| Formula | Symmetry | Case | Theory | Remark | Result |
|---|---|---|---|---|---|
| rhombohedral PbSiPAs | R3m | external pressure of 2 GPa | DFT (LDA) | doubtful | density of states within about 0.2 eV of the Fermi level 0.275 states/eV per atom |
| trigonal Cd₆S₅Se | P3m1 | - | DFT (LDA) | - | volume 24.9 Å³/atom |
| tetragonal TiNbCo₄Al₂ | P-4m2 | (001) biaxial strain, ε_∥ = +1%, ε_⊥ = 0 | DFT-PBE | - | energy relative to the unstrained cell 3.042 meV/atom; mean in-plane stress, positive in tension 3.906 GPa |
| ZnO | - | nanosheet, in-plane ε_xx = ε_yy = +1.5% | DFT-r2SCAN | - | energy relative to the unstrained cell 10.58 meV/atom; mean in-plane stress, positive in tension 2.693 N/m |
| hexagonal Nb₃Te₄ | P6₃/m | - | DFT-PBEsol | - | density of states within about 0.4 eV of the Fermi level 0.433 states/eV per atom; shear modulus (Hill average) 43.77 GPa; Young's modulus (Hill average) 108.4 GPa; elastic constant C11 105.5 GPa; elastic constant C12 34.19 GPa; elastic constant C13 54.02 GPa |
| InAlO3 | R3c | +2.25% biaxial strain in the (0001) plane | DFT-PBE | - | lowest optical phonon at the zone centre (negative if imaginary) 133.8 cm⁻¹ |
| tetragonal ZrFe₄Al₈ | I4/mmm | ferromagnetic | DFT (LDA) | - | density of states within about 0.4 eV of the Fermi level 0.597 states/eV per atom; spin polarisation near the Fermi level -15.85 %; largest spin moment on one atom 1.222 μB |
| trigonal VSiC₂ | P3m1 | - | DFT-PBE | - | shear modulus (Hill average) 102.6 GPa; Young's modulus (Hill average) 264.0 GPa; elastic constant C11 372.9 GPa; elastic constant C12 128.3 GPa; elastic constant C13 119.5 GPa; elastic constant C33 369.2 GPa |
| BaPd5 | P6/mmm | - | DFT (LDA) | - | density of states within about 0.2 eV of the Fermi level 0.894 states/eV per atom |
| Zr6CN5 | P2/m | - | DFT-r2SCAN | - | shortest distance from N to its first shell of neighbours 2.284 Å; longest distance from N to its first shell of neighbours 2.335 Å |
| hexagonal Ru₄GeSi | P-6m2 | - | AM05 | doubtful: it includes the strain energy of another functional's geometry | formation energy -0.05 eV/atom |
| orthorhombic AgCo₃ | Pmmm | - | DFT-r2SCAN | - | density of states within about 0.2 eV of the Fermi level 0.894 states/eV per atom; mean Fermi velocity 3.457 10⁵ m/s; spin polarisation near the Fermi level -69.02 %; largest spin moment on one atom 1.933 μB |
| trigonal Ta₂Mo₂S₇Se | P3m1 | +0.75% biaxial strain parallel to (0001) | PBE+D3(BJ) | - | strain normal to the (0001) plane -0.204 % |
| hexagonal V₃ReS₈ | P-6m2 | external pressure of 0.5 GPa | DFT-PBEsol | - | net magnetic moment 0.15 μB/atom |
| hexagonal SbMnO₃ | P6₃/mmc | - | DFT-PBEsol | - | density 5.860 g/cm³; mean distance to the nearest neighbour 1.992 Å; lattice constant a 3.561 Å; mean distance from the Sb site to its 6 nearest neighbours 2.300 Å |
| MoReS3Se | Pmm2 | -2.4% biaxial strain in the (010) plane | DFT (LDA) | - | density of states within about 0.4 eV of the Fermi level 0.381 states/eV per atom |
| tetragonal BaSrO₂₀ | P422 | - | PBE+D3(BJ) | doubtful | shortest distance from O to its first shell of neighbours 1.232 Å |
| cubic MgAl | Pm-3m | - | DFT-PBE | - | density 2.193 g/cm³; mean distance to the nearest neighbour 2.933 Å; lattice constant a 3.386 Å; shortest distance from Al to another atom 2.933 Å |
| monoclinic Hf₆TaNbC₈ | C2/m | - | DFT-r2SCAN | - | formation energy -1.09 eV/atom |
| Fe₂SeTe | - | nanosheet | revPBE | - | work function 4.29 eV |
| tetragonal SrSc₂ZrO₆ | P4/mmm | - | TPSS | - | calculated smallest direct gap 1.569 eV |
| trigonal Si₂GeSn | P3m1 | +3% biaxial strain parallel to (0001) | DFT-HSE06 | - | calculated band gap 0.00 eV |
| In2Ga2PAs3 | R3m | - | DFT-r2SCAN | doubtful: it includes the strain energy of another functional's geometry | formation energy -0.40 eV/atom |
| monoclinic SnSiGe₂O₈ | C2/m | C2/m chemical order, 67% hetero-pairs | RPBE | - | calculated band gap 1.88 eV |